First-principles data

Compound & Symmetry & System & Theory & Remark & Energy of formation [eV] \\
\hline
monoclinic Mg$_7$In & C2/m & In$_\text{i}^{0}$ center, Mg-rich limit, 32-atom supercell & LDA & doubtful: it includes the strain energy of another functional's geometry & 1.3 \\